Computed values

r2SCAN-D4//ωB97X-D3(BJ) gives the gas-phase dissociative ionization e⁻ + Fe(C6H6)(C4H6) → Fe(C6H6)⁺ + 1,3-C4H6 + 2 e⁻ (ligand: butadiene) (remark: not checked against measurements; a structure keeps a stray imaginary mode) a 0 K thermochemical threshold energy of 8.77 eV. HSE06 on r2SCAN geometries gives an O atom (bonded to 1 In and 2 Ga at 1.88 to 2.13 Å) in amorphous In-Ga oxide (In:Ga = 1:5) (defect-free, quenched sample 4) (remark: such values missed their lab check; a learned potential made the glass) a ¹⁷O quadrupolar coupling constant C_Q of -4.25 MHz. r²SCAN predicts that Ag$_\text{i}$ in ordered Mg$_{0.25}$Zn$_{0.75}$Se in #215 (alloy with an ordered atomic arrangement) has a Bader charge of the Ag atom in charge state +1 of 0.18 e. HSE06 predicts that a Cu$_\text{i}$-N$_\text{O}$ pair in m-HfO$_{2}$ (charge +1, spin 1/2, on the O site with 3 Hf at a mean 2.08 Å, about C1 symmetry, nucleus: O with 1 Cu at 1.95 Å and 3 Hf at 2.15 to 2.19 Å, 1.95 Å from the atom with the most spin, mean of 2 alike) has a local p-channel spin population (PAW-sphere projection) of 0.084 electrons. DD-PBE0 on HSE06 geometries predicts that C on O's site next to Sc on Zr's site in monoclinic ZrO2 in P21/c (charge 0, spin 1/2, on the O site with 3 Zr at a mean 2.09 Å, about C1 symmetry, nucleus: Zr with 6 O at 2.11 to 2.29 Å and 1 C at 2.22 Å, 2.22 Å from the atom with the most spin) (remark: this charge is never the stable one; the isotropic part is numerically unsure by about 3 MHz; the isotropic part lacks core polarization) has a ⁹¹Zr Fermi contact term A$_{iso}$ of -22.4 MHz. RPBE//rev-vdW-DF2 gives the reaction AlI3* → AlI2* + I* on Al/Rh-terminated RhAl(110) precovered with 4.9 I per nm² (1.01 nm² cell) (remark: the barrier may be too high, as the path starts above the reactants' lowest state; any barrier to entering the layer is left out; no saddle, and the path may rise further) an apparent activation energy along the proposed path, relative to the reactant in the gas phase of 1.88 eV. RPBE ΔSCF on r2SCAN+rVV10 geometries gives a Sb atom (bonded to 3 Cu of the surface) of reacted SbI3 (split into Sb (on Cu) and 3 × I (on Cu)) on bare Cu(111) (coverage 1.14 per nm²) (remark: its lab check passed, but had no case like this; its calibration, in a metal, may not carry over; other products may be lower) a binding energy of the Sb 3d5/2 photoemission line (zero at the Fermi level, calibrated using one measured line) of 527.10 eV. LAK on r2SCAN geometries gives an O atom (bonded to 5 Zn; to 4 Zn without the defect; 2.71 Å from the defect) at an O vacancy (charge +2; the missing O was bonded to 4 Zn; nearest metals Zn at 1.5 Å, Zn at 1.9 Å, Zn at 2.8 Å, Zn at 2.9 Å and Zn at 3.0 Å) in amorphous oxide of In and Zn in the atomic ratio 1:3 (remark: such values missed their lab check; a learned potential made the glass; includes a lasting rearrangement of the glass) a ¹⁷O quadrupolar coupling constant C_Q of -2.98 MHz. GGA-PBEsol gives thulium-doped tetragonal HfO$_{2}$ (space group P42/nmc) with Tm on 6.25% of its cation sites and compensating vacancies on 1.56% of its O sites (zero pressure, one Hf$_{30}$Tm$_{2}$O$_{63}$ SQS) (remark: the same calculation in r2SCAN+rVV10 missed its lab check; linear only in small fields; functionals disagree widely) a mean static relative permittivity at constant strain of 59.1, a smallest principal component of the clamped static dielectric tensor of 21.0, a second-largest principal static permittivity at constant strain of 76.5 and a maximum principal value of the clamped static dielectric tensor (constant strain) of 79.8. r2SCAN with HSE06 band edges + a polaron self-interaction correction predicts that Gd$_\text{B}$ in zinc-blende BN (remark: not converged with the cell's size; such peaks were too low in GaN) has a peak emission energy E$_{em}$ for electron capture at charge +1 (if radiative) of 4.48 eV. RPBE predicts that Ni diffusion along the Σ11 (113)[1-10] symmetric tilt grain boundary in fcc Rh (remark: the same calculation in r2SCAN missed its lab check) has a ΔE for moving the solute from its most stable bulk Rh site to the segregation site (negative = downhill) of -0.08 eV. CCSD(T)//ωB97X-D3(BJ) predicts that the insertion TiF$_{4}$(g) + SiHCl(g) → Ti(SiHClF)F$_{3}$(g) (remark: the same calculation in ωB97M-V missed its lab check on transition metals' reaction enthalpies) has a Δ$_{r}$H(298 K) of -123.3 kJ/mol.